Calculated properties

| formula | space group | system | functional | remark | result |
|---|---|---|---|---|---|
| InGaSTe | Pmn2$_{1}$ | - | PBEsol | - | directionally averaged hole effective mass (harmonic mean) 0.359 m_0; Hill-averaged shear modulus G$_{H}$ 21.75 GPa; E$_{VRH}$ 52.79 GPa; Poisson's ratio ν$_{H}$ in the Hill approximation 0.214; longitudinal wave speed c$_{L}$ in a polycrystal 3.236 km s⁻¹ |
| Ge2BiSbS5 | Cm | - | mBJ | - | directionally averaged hole effective mass (harmonic mean) 0.544 m_0 |
| Sc$_{2}$AlInO$_{6}$ | R3 | - | PBE | - | directionally averaged hole effective mass (harmonic mean) 1.660 m_0 |
| Be$_{3}$ZnSTe$_{2}$Se | Cm | - | PBE | - | directionally averaged hole effective mass (harmonic mean) 0.319 m_0; Hill-averaged shear modulus G$_{H}$ 39.71 GPa; E$_{VRH}$ 98.38 GPa; frequency of the highest optical mode at Γ in the computed cell 539.5 1/cm; alloy formation enthalpy from the R3m parent compounds Be$_{3}$ZnSSe$_{3}$ and Be$_{3}$ZnSTe$_{3}$ 19.57 meV atom⁻¹ |
| YScInN$_{3}$ | P3m1 | - | PBEsol | doubtful | directionally averaged hole effective mass (harmonic mean) 0.421 m_0 |
| As$_{2}$Se$_{3}$ | C2/m | two-dimensional (2D) nanosheet, thickness of 2 layers | revPBE+D3(BJ) | - | directionally averaged hole effective mass (harmonic mean) 0.272 m_0 |
| ordered In$_{0.4}$Al$_{0.6}$P | Imm2 | - | PBEsol | - | directionally averaged hole effective mass (harmonic mean) 0.286 m_0; Hill-averaged shear modulus G$_{H}$ 39.87 GPa; E$_{VRH}$ 102.3 GPa |
| Sn$_{2}$SiGeO$_{8}$ | C2 | - | PBEsol | doubtful | directionally averaged hole effective mass (harmonic mean) 6.064 m_0 |
| ScAlBr$_{4}$Cl$_{2}$ | P-1 | - | PW91 | - | directionally averaged hole effective mass (harmonic mean) 0.785 m_0 |
| Na$_{2}$ZnGeO$_{4}$ | C2/m | - | PBE | doubtful | directionally averaged hole effective mass (harmonic mean) 1.894 m_0 |
| ordered In$_{1.5}$Al$_{0.5}$O$_{3}$ | R3 | - | PBE+D3(BJ) | doubtful | directionally averaged hole effective mass (harmonic mean) 2.630 m_0 |
| ordered PbSe$_{0.5}$S$_{0.5}$ | - | two-dimensional (2D) nanosheet | WC | - | directionally averaged hole effective mass (harmonic mean) 0.156 m_0 |
| SnGe$_{2}$O$_{6}$ | C2 | - | PBE | doubtful | directionally averaged hole effective mass (harmonic mean) 5.087 m_0 |
| Cs2Ca2Br5Cl | I4/mmm | - | PBE | doubtful | directionally averaged hole effective mass (harmonic mean) 1.342 m_0 |
| Zr$_{3}$Se$_{2}$S$_{4}$ | - | two-dimensional (2D) nanosheet | GFN1-xTB (tight binding) | doubtful | directionally averaged hole effective mass (harmonic mean) 1.653 m_0 |
| ordered Sn$_{0.5}$Ge$_{0.5}$Se$_{2}$ | C2/m | - | r²SCAN+rVV10 | doubtful: the gap is so narrow that the bands may be inverted | directionally averaged hole effective mass (harmonic mean) 0.625 m_0 |
| MgCl$_{2}$ | Pmma | two-dimensional (2D) nanosheet, 1-layer | TPSS | - | directionally averaged hole effective mass (harmonic mean) 1.047 m_0 |
| ordered Mg$_{0.75}$Cd$_{0.25}$O | P-43m | - | RPBE | doubtful | directionally averaged hole effective mass (harmonic mean) 1.570 m_0 |
| K$_{8}$Ag$_{2}$Au$_{2}$Bi$_{3}$Sb | Cm | - | r2SCAN | - | directionally averaged hole effective mass (harmonic mean) 1.240 m_0 |
| Sc$_{3}$AlIn$_{2}$N$_{6}$ | Pmm2 | - | PBEsol | - | directionally averaged hole effective mass (harmonic mean) 0.512 m_0; frequency of the highest optical mode at Γ in the computed cell 665.6 1/cm |
| SiCO$_{4}$ | P1 | - | PBEsol | doubtful | directionally averaged hole effective mass (harmonic mean) 4.000 m_0 |
| Ga$_{4}$Al$_{4}$Si$_{3}$GeO$_{20}$ | P1 | - | r2SCAN | - | directionally averaged hole effective mass (harmonic mean) 2.550 m_0; alloy formation enthalpy from the Pc parent compounds GaAlGeO$_{5}$ and GaAlSiO$_{5}$ 1.715 meV atom⁻¹ |
| SnO$_{2}$ | P3$_{2}$21 | - | LDA | doubtful | directionally averaged hole effective mass (harmonic mean) 0.870 m_0 |
| ZrTi3S2O6 | C2/m | - | PBE | doubtful: the gap is so narrow that the bands may be inverted | directionally averaged hole effective mass (harmonic mean) 0.383 m_0 |